formula	method	interface energy [J/m²]
interface between Ru2Si and Si(001), with segregated C	r²SCAN	0.16
VPt2 on InAlAs2(110)	r²SCAN	0.67